Within r2SCAN meta-GGA, tetragonal rutile vanadium dioxide is found to have a calculated whole band gap of the insulating spin of 2.23 eV. PuIBr (C2/m) was studied in r²SCAN+rVV10, where its calculated whole band gap of the insulating spin equals 3.80 eV.